Simulation summary

Crystal, Case, Method, Remark, "Transition-state level, with the zero of energy at the separated reactants [eV]", "E_TS(inhibited) − E_TS(uninhibited), each at its best site [eV]"
bare W(110) slab, "reaction SiH3(NSi2H6) → SiH3* + NSi2H6* at a full inhibitor layer of butanethiol (bound by BuSH → C4H9S* + ½ H2; 6.1 per nm²), less one molecule per cell,, surface cell area 1.48 nm²", rev-vdW-DF2//r2SCAN+rVV10, "not checked against measurements; other bonds change too; the inhibitors move aside, over an unknown barrier; the reference layer relaxed to a lower form; the top may be a constrained point on the way into the layer", 0.50, 5.94